CuCdVO4 (Cmcm) by r²SCAN+U+rVV10 → density 5.57 g/cm^3, E_compound − E_competing phases 9 meV atom⁻¹
TiAg₃ (P4/nmm) by r²SCAN → K_0 108 GPa
Ba₂Mg(BO₃)₂ (R3̄m) by r²SCAN+rVV10 → E_f -3.08 eV per atom
HfW₃N₄ (Pm3̄m) by r²SCAN (remark: the magnetic order is undecided) → total magnetic moment per atom 0.00 μ_B/atom